According to rVV10, In2Ga4Te3SSe2 [Cm] has a conduction-band effective mass of 0.17 m0.

According to PBEsol, S3 Se1 Sr5 Te1 [#8] (remark: doubtful) has a conduction-band effective mass of 0.39 m0.